Calculated properties

| Compound | Space group | Theory | Result |
|---|---|---|---|
| Mg2CoGe6 | Cmce | DFT-r2SCAN | net magnetic moment 0.0 μB per atom |
| tetragonal Cd6STe5 | P-421m, #113 | r2SCAN+rVV10 | shear modulus 14 GPa; Young's modulus 38 GPa |
| Li2Co12Ni7 | P-6 | DFT-r2SCAN | largest atomic moment 1.94 μB; magnetisation 1.35 T; size of the spin polarisation at Fermi level 69 %; lead of parallel spins over the best other order 51 meV per magnetic atom |
| CuMgSbO4 | Imma | DFT-r2SCAN | density 5.53 g/cm³; energy above competing phases 147 meV/atom; cohesive energy 4.45 eV/atom |